An ordered alloy with Nb on 1 of 16 Ru sites in Ru [P63/mmc] (neutral Ru15Nb cell of symmetry P-6m2, in tension along [0001], other stresses relaxed) was studied in r2SCAN, where its stored elastic energy at 1% elongation equals 2.2 meV atom⁻¹, its stored elastic energy at 2.5% elongation equals 14.0 meV atom⁻¹, its stored elastic energy at 5% elongation equals 53.2 meV atom⁻¹, its stored elastic energy at 7.5% elongation equals 112.9 meV atom⁻¹, its stored elastic energy at 8.8% elongation equals 149.0 meV atom⁻¹ and its stored elastic energy at 10% elongation equals 188.1 meV atom⁻¹.

CuBe intermetallic [Pm-3m, No. 221] (in shear on (110) along [1-11], other stresses relaxed) was studied in r2SCAN (remark: the structure may change to another form before the highest stress), where its strain energy at 20.1% shear strain equals 38.4 meV atom⁻¹, its strain energy at 21% shear strain equals 40.8 meV atom⁻¹, its strain energy at 24.5% shear strain equals 50.7 meV atom⁻¹, its strain energy at 26.2% shear strain equals 56.0 meV atom⁻¹ and its strain energy at 28% shear strain equals 61.2 meV atom⁻¹.